Calculated properties

With rev-vdW-DF2, we obtain for the band of the antisymmetric Si-C stretch of CH3 bonded to Si (mixed with the rock of CH3 bonded to Si; 2 modes per cell) at the reacting site after the step Si-H* + SiMe3(NMe2) → Si-SiMe3* + HNMe2 on Si(110) with 100% of its topmost atoms present as Si–H (one H each) (1.3 nm² per periodic cell) (remark: the product may have lower forms) a bond length averaged over the stretching bonds of 1.886 Å. Calculations on the band of the antisymmetric Mo-Cl stretch of Cl bonded to Mo (one mode per cell) at the reacting site after the step O-MoCl4* + AlMe3 → O-MoMeCl3* + AlMe2Cl (earlier: MoCl5 binds at O-H and loses Cl as HCl) on α-cristobalite SiO2(101) with 4.9 single silanols per nm² (1.6 nm² cell) with PBEsol (remark: the product may have lower forms) yield a bond length averaged over the stretching bonds of 2.276 Å.